Relaxed structures from a DFT study of interstitial Ta in BiSbTe3 (P2/m)

They can include metastable forms and reference structures, such as a clean host or a free molecule. Learned potentials proposed many of the starting structures, and made any amorphous part.

A periodic cell (Bi10Sb10TaTe30, atomic moments summing to 0.6 μB), relaxed in r2SCAN+rVV10 with forces of up to 0.13 eV/Å left:
51
Lattice="-7.5259 8.6777 0.0044 5.0161 4.3389 10.3884 2.5098 8.6777 -10.3928" pbc="T T T"
Bi -2.465 12.999 -8.518
Sb 1.302 10.819 -8.431
Te 0.079 12.983 -6.784
Te 0.085 8.639 -6.695
Te 3.731 10.84 -6.68
Te -3.746 15.157 -6.552
Te 2.436 8.646 -3.771
Te -1.202 10.877 -3.751
Te -1.147 15.196 -3.844
Te -1.241 6.637 -3.69
Te -5.17 13.013 -3.718
Te 2.383 13.009 -3.713
Bi -2.497 17.284 -2.19
Bi -2.602 8.735 -2.06
Bi 4.98 12.918 -2.068
Bi -2.471 13.039 -2.092
Sb 1.244 6.639 -2.018
Sb -6.418 10.656 -1.966
Sb 1.277 15.192 -2.025
Sb 1.2 10.899 -1.918
Te -3.809 6.513 -0.074
Te -0.066 8.699 -0.052
Te 0.04 12.964 -0.138
Te 0.012 17.405 -0.096
Te -0.014 4.338 -0.009
Te -3.829 10.927 -0.024
Te 3.77 15.168 -0.041
Te -3.707 15.251 0.048
Te 3.783 10.78 0.108
Sb -1.293 6.485 1.922
Bi -4.958 8.807 1.905
Bi 2.617 12.863 1.863
Bi 2.508 4.415 2
Bi 2.33 8.615 1.957
Sb -1.271 10.969 1.991
Sb 6.431 10.812 2.104
Sb -1.065 15.241 2.099
Te -2.458 8.701 3.624
Te 1.068 6.466 3.733
Te 1.128 10.88 3.686
Te -2.431 13.055 3.703
Te 1.321 15.275 3.85
Ta -0.628 17.346 3.947
Te 4.341 8.713 4.268
Te -0.072 8.694 6.643
Te -3.759 10.84 6.551
Te -0.119 13.057 6.611
Te 3.694 6.382 6.653
Sb -1.298 10.759 8.333
Bi 2.536 8.694 8.352
Te -2.482 13.04 10.276

A periodic cell (Bi10Sb10TaTe30, charge +2, atomic moments summing to 0.7 μB), relaxed in r2SCAN+rVV10:
51
Lattice="-7.5259 8.6777 0.0044 5.0161 4.3389 10.3884 2.5098 8.6777 -10.3928" pbc="T T T"
Te 2.376 8.854 -10.205
Sb 1.285 10.848 -8.33
Bi -2.496 13.017 -8.054
Te 0.075 8.614 -6.654
Te 3.72 10.816 -6.6
Te 0.097 13.153 -6.53
Te -3.823 15.223 -6.514
Te -1.15 6.492 -3.808
Te 2.444 12.866 -3.797
Te -1.304 15.144 -3.806
Te 2.429 8.609 -3.657
Te -1.226 10.767 -3.74
Te -5.119 12.984 -3.678
Te -1.258 19.463 -3.73
Sb 1.058 14.794 -2.213
Sb 1.268 6.466 -1.957
Bi -2.513 8.565 -2.031
Sb 1.202 10.687 -1.968
Sb -6.241 10.757 -1.986
Bi -2.573 12.902 -2.017
Bi 4.986 12.953 -2.049
Bi -2.496 17.302 -1.974
Ta 2.411 17.203 -1.537
Te 0.076 13.073 -0.123
Te -3.845 6.375 -0.003
Te 0.009 8.676 -0.002
Te -3.738 10.788 0.003
Te 3.799 10.819 0.025
Te -3.732 15.127 0.047
Te 3.763 15.238 0.024
Te 0.045 17.303 0.049
Te 0.03 4.309 0.138
Bi 2.527 4.317 2.048
Bi 2.498 8.657 2.018
Sb 6.255 10.872 2.032
Sb -1.228 6.437 2.075
Bi -5.103 8.652 2.059
Sb -1.245 10.83 2.071
Bi 2.516 13.036 2.052
Sb -1.237 15.143 2.088
Te 5.113 8.621 3.694
Te -2.444 8.76 3.676
Te 1.231 6.459 3.757
Te 1.261 10.854 3.758
Te -2.403 12.979 3.755
Te 1.226 15.105 3.885
Te 0.034 8.674 6.306
Te 3.877 6.376 6.583
Te -0.095 12.956 6.741
Bi 2.852 8.582 8.269
Sb -1.493 11 8.556

A periodic cell (Bi10Sb10TaTe30, charge +2, atomic moments summing to 0.6 μB), relaxed in r2SCAN+rVV10 with forces of up to 0.15 eV/Å left:
51
Lattice="-7.5259 8.6777 0.0044 5.0161 4.3389 10.3884 2.5098 8.6777 -10.3928" pbc="T T T"
Sb 1.273 10.777 -8.397
Bi -2.493 13.04 -8.289
Te 0.101 8.691 -6.682
Te 0.113 12.933 -6.707
Te 3.714 10.975 -6.487
Te -3.861 15.012 -6.444
Ta -2.428 17.301 -5.577
Te -1.173 6.511 -3.809
Te 2.595 8.665 -3.751
Te -1.199 10.82 -3.767
Te -1.287 15.338 -3.773
Te -1.314 19.438 -3.782
Te -5.159 12.904 -3.711
Te 2.349 13.138 -3.693
Sb -6.322 10.758 -2.057
Bi -2.571 12.92 -2.057
Sb 1.278 6.426 -2.022
Bi -2.448 8.63 -2.035
Sb 1.232 10.957 -2.005
Bi 4.96 13.068 -1.97
Sb 1.302 15.303 -2.042
Bi -2.506 17.366 -1.82
Te -3.704 10.915 -0.089
Te 0.017 4.377 -0.019
Te -3.813 6.49 0.014
Te 0.001 8.646 -0.033
Te 0.023 12.966 -0.045
Te 7.46 12.957 -0.009
Te -3.773 15.142 0.024
Te 3.771 15.185 -0.047
Te 3.764 10.883 0.067
Te 0.013 17.366 0.086
Sb -1.211 6.404 1.93
Bi -5.001 8.771 1.934
Sb -1.198 11.001 1.925
Bi 2.583 4.375 2.019
Bi 2.46 8.681 2.01
Sb 6.27 10.881 1.971
Bi 2.486 13.048 2.071
Sb -1.23 15.269 2.078
Te 1.191 6.479 3.719
Te 5.067 8.645 3.697
Te -2.375 8.687 3.706
Te 1.199 10.855 3.745
Te -2.402 13.006 3.72
Te 1.206 15.185 3.806
Te 3.784 6.481 6.608
Te -0.047 8.701 6.659
Te -0.108 12.985 6.696
Bi 2.584 8.705 8.335
Sb -1.251 10.792 8.384

A periodic cell (Bi10Sb10TaTe30, charge +2, atomic moments summing to 0.6 μB), relaxed in r2SCAN+rVV10 with forces of up to 0.15 eV/Å left:
51
Lattice="-7.5259 8.6777 0.0044 5.0161 4.3389 10.3884 2.5098 8.6777 -10.3928" pbc="T T T"
Te 2.497 8.711 -10.229
Bi -2.412 12.903 -8.459
Sb 1.319 10.944 -8.308
Ta 2.086 8.638 -6.577
Te 0.071 13.072 -6.644
Te 3.793 10.863 -6.547
Te -3.644 15.195 -6.51
Te -0.485 8.764 -6.248
Te -1.264 6.429 -3.758
Te 2.354 8.618 -3.82
Te 2.482 12.966 -3.771
Te -1.169 15.209 -3.763
Te -1.19 10.937 -3.701
Te -5.138 12.92 -3.695
Sb 1.268 10.954 -2.061
Bi 5.021 12.938 -2.098
Bi -2.411 17.387 -2.117
Sb 1.145 6.337 -1.988
Bi -2.428 8.679 -2.014
Sb -6.297 10.779 -1.991
Bi -2.531 13.064 -2.05
Sb 1.239 15.222 -1.943
Te 0.007 13.003 -0.091
Te 0.041 17.226 -0.119
Te 0.02 4.379 -0.043
Te -3.745 6.512 0.017
Te 3.72 6.527 -0.009
Te 0.03 8.663 0
Te -3.755 10.864 -0.031
Te 3.87 10.857 0.094
Te 3.803 15.177 0.098
Bi 2.617 4.491 1.906
Bi -4.89 8.72 1.911
Bi 2.376 12.959 1.925
Sb -1.169 6.562 2.022
Sb -1.228 10.831 1.978
Sb 6.45 10.759 2.016
Sb -1.242 15.234 2.044
Bi 2.532 8.722 2.055
Te 5.112 8.643 3.734
Te -2.363 8.696 3.69
Te -2.418 13.005 3.681
Te 1.177 15.182 3.708
Te 1.246 6.509 3.767
Te 1.16 10.839 3.752
Te 3.773 6.471 6.616
Te -3.663 10.863 6.611
Te -0.12 8.768 6.734
Te -0.062 13.013 6.711
Bi 2.496 8.611 8.332
Sb -1.19 10.884 8.461

A periodic cell (Bi10Sb10TaTe30, charge +4, atomic moments summing to 0.6 μB), relaxed in r2SCAN+rVV10:
51
Lattice="-7.5259 8.6777 0.0044 5.0161 4.3389 10.3884 2.5098 8.6777 -10.3928" pbc="T T T"
Bi -2.399 12.872 -8.372
Sb 1.422 10.922 -8.312
Te 0.194 8.406 -6.671
Te 0.154 12.999 -6.666
Te -3.899 15.159 -6.607
Ta 1.452 6.694 -4.737
Te -1.203 6.465 -3.763
Te -1.126 15.177 -3.776
Te 2.553 8.889 -3.749
Te -1.182 10.86 -3.729
Te -5.062 12.967 -3.742
Te 2.425 13.014 -3.689
Bi 5.051 12.895 -2.104
Bi -2.435 13.09 -2.057
Sb 1.355 15.2 -2.031
Bi -2.325 17.3 -1.981
Bi -2.493 8.741 -1.948
Sb -6.393 10.657 -1.934
Sb 1.146 10.975 -1.896
Sb 1.235 6.354 -1.764
Te -3.722 6.478 0.044
Te 0.086 8.627 -0.043
Te -7.489 8.686 -0.028
Te -3.744 10.795 0.018
Te 3.802 10.804 0.002
Te 0.04 13.014 0.01
Te -3.75 15.153 -0.009
Te 3.806 15.168 0.043
Te 0.064 17.259 0.011
Te -0.006 4.199 0.117
Sb 6.304 10.747 1.805
Sb -1.231 6.512 2.036
Bi -4.996 8.752 2.032
Sb -1.26 10.787 2.008
Bi 2.587 4.407 2.096
Bi 2.483 8.674 2.051
Bi 2.477 12.874 2.08
Sb -1.145 15.18 2.103
Te -2.414 8.635 3.711
Te 5.187 8.721 3.691
Te -2.345 12.933 3.714
Te 1.308 2.206 3.812
Te 1.267 6.501 3.802
Te 1.19 10.784 3.793
Te 1.269 15.089 3.787
Te 3.813 6.429 6.613
Te -3.649 10.787 6.637
Te 0 8.683 6.7
Te -0.062 12.976 6.749
Bi 2.54 8.536 8.448
Sb -1.167 10.798 8.423

A periodic cell (Bi20Sb20TaTe60, charge +4, atomic moments summing to 0.7 μB), relaxed in r2SCAN+rVV10:
101
Lattice="10.0357 4.3389 -10.3972 -2.5098 13.0166 10.3928 12.5419 4.3389 10.384" pbc="T T T"
Te 7.637 4.416 -6.689
Te 11.078 6.499 -6.655
Ta 8.894 6.705 -4.753
Te 6.262 6.486 -3.821
Te 10.062 8.878 -3.769
Te 9.969 4.333 -3.726
Te 13.889 6.505 -3.747
Bi 4.977 4.213 -1.964
Sb 16.332 6.517 -2.004
Bi 12.661 8.629 -1.963
Sb 8.675 10.985 -1.867
Sb 8.722 6.347 -1.767
Te 11.248 6.489 -0.052
Te 3.743 2.152 0
Te 3.762 6.487 0.018
Te 7.54 8.655 -0.049
Te 15.067 8.667 0
Te 11.274 10.819 0.001
Te 18.805 10.831 -0.028
Te 7.511 13.032 -0.004
Te 15.063 12.999 0.049
Te 7.541 17.315 -0.029
Te 7.473 4.24 0.051
Te 11.277 15.171 0.056
Sb 21.34 10.847 1.736
Bi 2.491 4.418 2.006
Sb 6.266 6.488 2.04
Sb 13.791 6.489 2.024
Bi 2.522 8.715 2.023
Bi 17.555 8.723 2.034
Sb 6.288 10.815 2.026
Sb 13.775 10.804 1.979
Bi 10.029 12.949 2.021
Bi 17.473 12.968 2.033
Sb 6.311 15.222 2.03
Bi 10.024 17.224 2.015
Bi 10.013 4.287 2.082
Bi 10.014 8.644 2.057
Sb 13.791 15.106 2.069
Te 5.065 4.321 3.693
Te 16.208 6.506 3.721
Te 1.215 6.554 3.742
Te 12.588 8.641 3.693
Te 5.086 8.665 3.701
Te 20.225 12.814 3.673
Te 5.095 12.985 3.675
Te 12.587 12.965 3.702
Te 12.563 17.284 3.726
Te 8.705 6.472 3.774
Te 8.705 10.803 3.761
Te 16.184 10.807 3.753
Te 8.718 15.128 3.762
Te 16.248 15.151 3.765
Te 11.349 6.513 6.612
Te 11.356 10.863 6.632
Te 11.335 15.176 6.639
Te 7.465 4.348 6.686
Te 3.844 6.494 6.662
Te -0.07 8.694 6.73
Te 7.462 8.672 6.684
Te 14.988 8.675 6.698
Te 3.833 10.814 6.661
Te 7.432 12.981 6.733
Te 14.99 13.021 6.7
Te 3.804 15.127 6.663
Te 18.879 15.227 6.652
Te 14.978 17.362 6.675
Bi 10.052 4.343 8.328
Bi 2.509 8.639 8.346
Bi 10.053 8.689 8.323
Sb -1.264 10.882 8.345
Sb 13.8 10.858 8.35
Sb 13.78 15.211 8.342
Bi 17.542 17.41 8.343
Sb 6.281 6.508 8.356
Sb 13.772 6.509 8.359
Sb 6.271 10.797 8.41
Bi 2.483 12.965 8.356
Bi 10.01 12.999 8.385
Bi 17.578 13.119 8.395
Bi 10.13 17.365 8.397
Sb 6.162 15.014 8.505
Te 16.299 15.187 10.339
Te 12.544 8.668 10.365
Te 8.793 10.81 10.415
Te 5.007 12.996 10.371
Te 12.529 12.99 10.426
Te 8.763 15.175 10.392
Te 12.537 17.337 10.361
Te 16.298 19.533 10.381
Sb 11.382 10.934 12.327
Bi 7.55 12.985 12.411
Sb 3.738 15.136 12.444
Sb 11.292 15.19 12.386
Bi 15.057 17.383 12.435
Te 10.122 12.999 14.068
Te 13.732 15.196 14.122
Te 10.092 17.338 14.094
Te 6.193 15.134 14.156
Te 8.854 15.193 16.999
Te 12.472 17.356 17.06

A periodic cell (Bi10Sb10TaTe30, charge +4, atomic moments summing to 0.6 μB), relaxed in r2SCAN+rVV10:
51
Lattice="-7.5259 8.6777 0.0044 5.0161 4.3389 10.3884 2.5098 8.6777 -10.3928" pbc="T T T"
Te 2.487 8.734 -10.351
Sb 1.213 10.836 -8.33
Bi -2.486 13.098 -8.279
Te 0.06 8.659 -6.686
Te 0.107 12.995 -6.651
Te 3.693 10.843 -6.603
Te -3.84 15.188 -6.598
Te -1.152 6.519 -3.79
Te -1.228 10.8 -3.787
Te -1.273 15.061 -3.783
Te 2.459 8.684 -3.706
Te 2.405 12.977 -3.699
Te -5.152 13.064 -3.663
Bi -2.474 8.618 -2.091
Bi -2.525 12.904 -2.068
Sb 1.139 15.05 -2.055
Sb 1.316 6.533 -1.992
Sb 1.291 10.798 -2.006
Sb -6.395 10.926 -1.955
Bi 4.989 13.087 -2.027
Bi -2.471 17.249 -2.035
Te 0.036 13.084 -0.07
Te -0.015 4.313 -0.036
Te -3.764 6.507 0.038
Te 3.765 10.829 -0.033
Te -3.74 15.198 -0.003
Te 3.778 15.163 -0.038
Te -0.062 8.692 0.081
Te -3.75 10.802 0.064
Te -0.005 17.296 0.063
Sb -1.223 10.922 1.74
Bi 2.557 13.132 1.937
Bi 2.429 4.248 2.011
Sb -1.159 6.475 2.048
Bi 2.552 8.577 1.953
Bi -5.128 8.693 2.038
Sb 6.25 10.872 1.996
Sb -1.083 15.339 1.986
Te 5.128 8.673 3.657
Te 1.235 6.467 3.767
Te -2.486 8.499 3.806
Te 1.351 10.864 3.823
Te -2.459 13.071 3.787
Te 1.249 15.202 3.789
Ta -1.242 10.815 4.714
Te 3.788 6.578 6.646
Te -3.57 10.826 6.622
Te -0.182 8.901 6.698
Te -0.18 12.899 6.7
Bi 2.498 8.794 8.29
Sb -1.266 10.917 8.63

A periodic cell (Bi10Sb10TaTe30, charge +4, atomic moments summing to 0.7 μB), relaxed in r2SCAN+rVV10 with forces of up to 0.19 eV/Å left:
51
Lattice="-7.5259 8.6777 0.0044 5.0161 4.3389 10.3884 2.5098 8.6777 -10.3928" pbc="T T T"
Sb 1.209 10.909 -8.419
Bi -2.606 13 -8.303
Te 0.082 8.717 -6.687
Te 0.077 12.981 -6.655
Te -3.752 15.208 -6.603
Te -1.215 6.436 -3.846
Te -1.158 10.828 -3.773
Te -1.196 15.228 -3.753
Te 2.36 8.63 -3.726
Te -5.071 12.98 -3.711
Te 2.485 13.004 -3.688
Sb 1.214 6.377 -2.105
Bi -2.439 8.606 -2.142
Bi -2.417 13.007 -2.072
Bi -2.629 17.323 -2.088
Sb 1.17 10.636 -1.881
Sb -6.151 10.792 -1.941
Sb 1.143 15.393 -1.893
Bi 5.119 13.034 -1.726
Te -0.046 4.291 -0.105
Te -3.722 10.775 -0.101
Te -3.731 15.231 -0.07
Te -3.756 6.485 -0.011
Te 0.002 8.682 0.003
Te 3.755 10.805 0.046
Te -0.001 13.007 0.009
Te 3.77 15.195 0.002
Te -0.027 17.321 -0.011
Te -7.409 8.7 0.079
Bi 2.543 4.28 1.693
Sb -1.258 6.331 2.005
Bi -4.845 8.607 2.016
Bi 2.649 8.744 2.018
Sb -1.165 10.738 1.999
Bi 2.434 13.032 2.04
Sb -1.268 15.24 1.97
Sb 6.319 10.969 2.11
Te -2.587 13.001 3.647
Te 1.298 2.209 3.687
Te 1.316 6.377 3.697
Te -2.307 8.539 3.683
Te 5.163 8.715 3.711
Te 1.224 10.817 3.754
Te 1.168 15.166 3.784
Ta 2.289 4.314 5.38
Te -3.744 10.868 6.528
Te 3.772 6.444 6.632
Te -0.157 8.762 6.694
Te -0.06 13.01 6.652
Bi 2.424 8.665 8.291
Sb -1.223 10.97 8.395

A periodic cell (Bi10Sb10TaTe30, charge +1, atomic moments summing to 1.3 μB), relaxed in r2SCAN+rVV10:
51
Lattice="-7.5259 8.6777 0.0044 5.0161 4.3389 10.3884 2.5098 8.6777 -10.3928" pbc="T T T"
Sb 1.22 10.863 -8.421
Bi -2.508 13.082 -8.368
Te 0.092 8.662 -6.723
Te 0.08 13.008 -6.725
Te 3.651 10.936 -6.563
Te -3.871 15.134 -6.568
Te -1.172 6.459 -3.867
Te -1.22 10.884 -3.865
Te 2.412 8.683 -3.69
Te -5.11 13.019 -3.713
Te 2.385 13.018 -3.713
Te -1.255 15.127 -3.735
Bi -2.518 8.64 -2.318
Sb 1.224 10.844 -2.051
Sb 1.244 6.442 -2.032
Sb -6.309 10.811 -2.009
Bi -2.522 12.954 -2.036
Bi 5.005 13.01 -2.035
Sb 1.225 15.143 -2.021
Bi -2.502 17.335 -2.02
Te 0.126 4.143 -0.153
Te 3.737 6.492 -0.018
Te -3.703 6.599 -0.004
Te -0.059 8.676 -0.032
Te -3.742 10.752 0.006
Te 3.731 10.851 -0.035
Te 0.016 13.06 -0.032
Te 3.756 15.222 -0.013
Te 0.007 17.354 -0.018
Ta -2.442 8.704 1.609
Sb -1.021 6.28 1.919
Bi 2.538 4.339 2.049
Bi 2.478 8.692 1.994
Sb 6.247 10.833 1.955
Bi 2.538 13.067 2.009
Sb -1.213 15.28 1.953
Bi -5.369 8.716 2.146
Sb -1.071 11.157 2.103
Te 5.09 8.685 3.654
Te 1.222 15.214 3.733
Te 1.269 6.52 3.772
Te 1.284 10.852 3.787
Te -2.436 13.084 3.753
Te -2.524 8.657 4.145
Te -0.08 12.916 6.527
Te 3.805 6.508 6.624
Te -3.753 10.876 6.637
Te -0.006 8.655 6.693
Bi 2.565 8.674 8.342
Sb -1.243 10.867 8.279
Te 4.974 4.324 10.283

A periodic cell (Bi20Sb20TaTe60, charge +1, atomic moments summing to 1.3 μB), relaxed in r2SCAN+rVV10:
101
Lattice="10.0357 4.3389 -10.3972 -2.5098 13.0166 10.3928 12.5419 4.3389 10.384" pbc="T T T"
Te 7.612 4.311 -6.731
Te 11.233 6.462 -6.653
Te 6.348 6.497 -3.751
Te 13.865 6.486 -3.769
Te 9.984 4.323 -3.699
Te 9.982 8.665 -3.696
Bi 12.568 8.657 -2.055
Bi 5.038 4.317 -2.035
Sb 8.785 6.483 -2.011
Sb 16.279 6.483 -2.01
Sb 8.79 10.827 -2
Te 3.771 2.14 -0.021
Te 7.55 4.303 -0.022
Te 3.735 6.47 -0.005
Te 11.311 6.464 -0.018
Te 7.532 8.645 -0.009
Te 15.07 8.676 -0.019
Te 11.305 10.824 -0.025
Te 7.526 12.995 -0.024
Sb 6.294 10.823 1.943
Sb 6.301 15.169 1.941
Bi 2.531 4.285 2.028
Bi 10.039 4.303 2.012
Sb 6.294 6.489 1.957
Sb 13.832 6.555 1.968
Bi 2.503 8.648 2.016
Bi 10.034 8.644 1.99
Bi 17.563 8.691 2.005
Sb 21.346 10.785 1.977
Sb 13.837 10.852 1.957
Bi 10.014 12.988 1.985
Bi 17.589 13.052 2.036
Sb 13.769 15.14 1.964
Bi 10.024 17.327 2.001
Te 5.095 8.639 3.645
Te 12.629 8.669 3.649
Te 5.082 4.308 3.672
Te 8.725 6.476 3.711
Te 16.266 6.506 3.729
Te 8.712 10.807 3.706
Te 16.257 10.859 3.724
Te 5.109 12.993 3.655
Te 12.597 12.988 3.653
Te 20.156 12.95 3.723
Te 8.715 15.149 3.714
Te 12.598 17.332 3.654
Te 1.278 6.467 3.822
Te 16.171 15.116 3.808
Te 11.382 10.813 6.533
Te 11.378 15.216 6.53
Te 3.858 6.495 6.642
Te 11.33 6.525 6.616
Te 3.871 10.807 6.624
Te 7.443 13.015 6.617
Te 3.846 15.186 6.623
Te 7.491 4.396 6.68
Te 0 8.626 6.71
Te 7.479 8.697 6.691
Te 15.001 8.68 6.668
Te 14.99 13.013 6.68
Te 18.857 15.131 6.674
Te 14.992 17.365 6.683
Bi 10.069 13.01 8.116
Bi 10.071 8.688 8.337
Sb 13.785 10.796 8.343
Sb -1.246 10.86 8.333
Bi 2.486 12.977 8.278
Sb 13.79 15.199 8.332
Bi 10.06 17.323 8.343
Bi 10.022 4.366 8.374
Sb 6.291 6.506 8.373
Sb 13.759 6.518 8.356
Bi 2.554 8.648 8.389
Sb 6.26 10.86 8.36
Bi 17.549 12.972 8.376
Sb 6.252 15.15 8.367
Bi 17.57 17.347 8.361
Te 12.623 8.55 10.252
Te 4.938 13.006 10.32
Te 12.593 17.41 10.308
Te 8.79 6.555 10.396
Te 5.069 8.692 10.395
Te 1.26 10.832 10.362
Te 8.847 10.936 10.417
Te -2.489 13 10.361
Te 12.494 13.004 10.376
Te 8.843 15.084 10.404
Te 16.276 15.16 10.368
Te 16.301 19.524 10.374
Ta 10.129 13.018 12.038
Sb 11.512 10.575 12.44
Sb 3.722 15.184 12.359
Bi 15.101 17.363 12.41
Bi 7.176 13.023 12.511
Sb 11.502 15.464 12.502
Te 10.084 17.417 14.128
Te 6.132 15.25 14.207
Te 13.847 15.162 14.204
Te 9.957 13.007 14.566
Te 8.792 15.23 17.05
Te 12.476 17.261 16.995

A periodic cell (Bi20Sb20TaTe60, charge -1), relaxed in r2SCAN+rVV10:
101
Lattice="10.0357 4.3389 -10.3972 -2.5098 13.0166 10.3928 12.5419 4.3389 10.384" pbc="T T T"
Te 7.623 4.328 -6.753
Te 11.241 6.466 -6.669
Te 6.355 6.491 -3.768
Te 13.867 6.465 -3.799
Te 9.991 4.318 -3.711
Te 9.997 8.652 -3.725
Sb 16.284 6.464 -2.052
Bi 12.592 8.663 -2.077
Bi 5.062 4.338 -2.014
Sb 8.796 6.483 -2.035
Sb 8.809 10.837 -2.043
Te 3.779 2.134 -0.06
Te 15.101 8.693 -0.064
Te 11.328 10.839 -0.062
Te 7.567 4.318 -0.036
Te 3.756 6.472 -0.006
Te 11.323 6.484 -0.04
Te 7.544 8.657 -0.02
Te 7.531 12.993 -0.042
Sb 6.319 10.85 1.916
Sb 13.864 10.854 1.916
Bi 10.038 13.017 1.949
Sb 13.814 15.144 1.942
Sb 6.311 15.187 1.896
Bi 2.541 4.296 2.025
Bi 10.064 4.314 2.039
Sb 6.314 6.52 1.969
Sb 13.829 6.55 1.968
Bi 10.044 8.666 1.972
Bi 17.571 8.693 1.981
Sb 21.354 10.799 1.951
Bi 17.602 13.058 2.04
Bi 10.04 17.344 1.96
Bi 2.513 8.663 2.052
Te 12.643 8.696 3.63
Te 5.121 13.027 3.634
Te 12.62 13.01 3.624
Te 12.616 17.359 3.635
Te 5.1 4.327 3.67
Te 8.746 6.541 3.709
Te 16.267 6.523 3.729
Te 5.132 8.664 3.654
Te 8.741 10.855 3.683
Te 16.262 10.855 3.711
Te 20.162 12.946 3.716
Te 8.731 15.177 3.686
Te 1.299 6.469 3.803
Te 16.201 15.123 3.802
Te 11.384 15.202 6.535
Te 7.534 4.507 6.583
Te 3.878 6.481 6.595
Te 11.351 6.575 6.614
Te 3.923 10.811 6.599
Te 11.4 10.837 6.552
Te 7.473 13.021 6.628
Te 18.859 15.109 6.641
Te 3.877 15.202 6.603
Te 0.04 8.604 6.685
Te 7.514 8.742 6.676
Te 15.015 8.708 6.678
Te 15 12.993 6.68
Te 14.99 17.318 6.659
Bi 2.517 13.001 8.24
Bi 10.084 13.021 8.172
Bi 10.003 4.406 8.323
Sb 6.322 6.504 8.294
Sb 13.791 6.539 8.336
Bi 10.08 8.711 8.349
Sb -1.224 10.905 8.267
Sb 13.795 15.198 8.338
Bi 10.073 17.334 8.34
Bi 17.578 17.359 8.337
Bi 2.591 8.658 8.357
Sb 13.803 10.821 8.368
Sb 6.281 10.879 8.359
Bi 17.568 12.981 8.37
Sb 6.245 15.156 8.387
Te 12.667 8.502 10.213
Te 4.85 13.022 10.216
Te 12.658 17.513 10.204
Te 1.262 10.842 10.31
Te 16.318 19.535 10.346
Te 8.799 6.568 10.389
Te 5.08 8.712 10.393
Te 12.481 13.021 10.432
Te 8.861 15.094 10.44
Te 16.291 15.169 10.361
Te 8.863 10.961 10.451
Ta 10.113 13.024 12.209
Sb 11.489 10.597 12.393
Bi 7.217 13.02 12.438
Sb 3.758 15.198 12.365
Sb 11.511 15.433 12.415
Bi 15.094 17.353 12.419
Te 10.098 17.434 14.104
Te 13.86 15.169 14.212
Te 6.16 15.271 14.197
Te 10.012 13.024 14.714
Te 12.446 17.203 16.905
Te 8.747 15.25 17.022
Te 10.065 17.333 20.709

A periodic cell (Bi10Sb10TaTe30, charge +5), relaxed in HSE06:
51
Lattice="-7.5259 8.6777 0.0044 5.0161 4.3389 10.3884 2.5098 8.6777 -10.3928" pbc="T T T"
Sb 1.187 10.81 -8.339
Bi -2.475 13.142 -8.262
Te 0.062 8.654 -6.683
Te 0.158 12.996 -6.697
Te 3.652 10.823 -6.616
Te -3.825 15.232 -6.62
Te -1.137 6.52 -3.761
Te -1.179 10.815 -3.77
Te -1.245 15.144 -3.796
Te 2.483 8.683 -3.691
Te -5.107 13.043 -3.71
Te 2.414 13.032 -3.69
Sb 1.343 6.501 -2.07
Sb -6.334 10.799 -2.129
Bi -2.501 12.909 -2.094
Sb 1.124 15.113 -2.128
Bi -2.385 8.64 -2.04
Sb 1.313 10.819 -2.043
Bi 4.937 13.151 -1.959
Bi -2.506 17.218 -1.95
Te 0.057 13.095 -0.069
Te 0.003 0.062 0.024
Te 0.029 4.307 0.017
Te -3.705 6.534 0.031
Te 0.019 8.675 -0.009
Te -3.721 10.84 -0.019
Te 3.783 10.852 -0.01
Te -3.734 15.199 0.012
Te 3.774 15.162 0.008
Te 0.003 17.303 0.086
Sb -1.143 10.871 1.56
Sb -1.054 6.3 1.913
Bi 2.592 8.565 1.978
Bi -5.202 8.724 2.017
Sb 6.229 10.883 1.994
Bi 2.538 13.149 1.995
Sb -1.052 15.387 1.983
Bi 2.497 4.183 2.089
Te 1.276 6.417 3.697
Te -2.411 8.617 3.666
Te 5.148 8.703 3.656
Te 1.141 10.849 3.733
Te -2.388 12.962 3.763
Te 1.283 15.268 3.771
Ta -1.427 10.717 4.908
Te 3.799 6.565 6.654
Te -0.134 8.922 6.771
Te -3.522 10.843 6.759
Te -0.121 12.863 6.751
Bi 2.604 8.802 8.374
Sb -1.189 10.927 8.684

A periodic cell (Bi10Sb10TaTe30, charge +4, net moment 1 μB), relaxed in HSE06:
51
Lattice="-7.5259 8.6777 0.0044 5.0161 4.3389 10.3884 2.5098 8.6777 -10.3928" pbc="T T T"
Te 2.498 8.746 -10.318
Sb 1.192 10.854 -8.339
Bi -2.47 13.135 -8.29
Te 0.061 8.673 -6.696
Te 0.136 13.046 -6.682
Te 3.668 10.847 -6.62
Te -3.815 15.22 -6.621
Te -1.126 6.504 -3.784
Te -1.163 10.81 -3.784
Te -1.233 15.115 -3.778
Te 2.484 8.671 -3.711
Te -5.109 12.982 -3.732
Te 2.428 13.013 -3.676
Sb 1.35 6.494 -2.063
Bi -2.338 8.625 -2.053
Bi -2.51 12.897 -2.111
Sb 1.323 10.798 -2.031
Sb -6.379 10.911 -2.039
Bi 4.971 13.132 -1.982
Sb 1.107 15.014 -2.013
Bi -2.501 17.214 -1.994
Te 0.053 8.609 -0.097
Te 0.054 13.064 -0.099
Te 0.022 4.332 -0.001
Te -3.719 6.544 0.028
Te -3.759 10.812 -0.036
Te 3.782 10.845 -0.011
Te -3.749 15.181 -0.008
Te 3.784 15.182 -0.004
Te -0.012 17.303 0.08
Sb -1.218 10.781 1.666
Bi 2.474 4.208 2.033
Sb -1.088 6.409 1.976
Bi 2.589 8.563 1.971
Bi -5.157 8.731 2.047
Sb 6.238 10.899 2.001
Bi 2.529 13.149 1.98
Sb -1.065 15.376 1.985
Te -2.321 8.78 3.573
Te 1.128 10.846 3.644
Te -2.318 12.83 3.573
Te 1.273 6.428 3.715
Te 5.137 8.686 3.654
Te 1.272 15.258 3.758
Ta -1.264 10.826 5.165
Te 3.782 6.58 6.651
Te -3.595 10.837 6.748
Te -0.146 8.877 6.814
Te -0.153 12.896 6.8
Bi 2.581 8.805 8.35
Sb -1.245 10.928 8.709
